According to LDA on r2SCAN+rVV10 geometries, O on the N site at the 180° domain boundary on the (21-30) plane in wurtzite AlN (array of kinks spaced 2.5 cells apart on an IDB*, wall moves as the kinks move, defect of charge +1, wall area 82 Å²/defect) (remark: not checked against measurements; uncorrected for its images' field, which can attract the wall) has an E_bind (defect–wall, positive when attractive) of 0.138 eV and an absolute value of the defect energy difference between the two domains of 0.000 eV.